Simulation summary

CuSe2 (copper selenide) in P6_3/mmc, (0001) surface plane, 9.7 Å thick film / HSE06 / calculated band-gap energy 0.00 eV; vs measured: bulk CuSe2 (phase not stated): band gap = 0 eV (a metal, no gap)
CaAg2GeS4 in I222 / LDA / calculated band-gap energy 0.15 eV